Cu2O4ScY in P-3m1, (0001) plane strained biaxially by -1.2% by r2SCAN meta-GGA => CBM effective mass 0.96 m_0
BiLiSr in P-6m2 by PET-MAD-S 1.6 (machine-learned potential) (remark: without LO-TO splitting) => highest phonon wavenumber at q = 0 (without LO–TO splitting) 350 cm^-1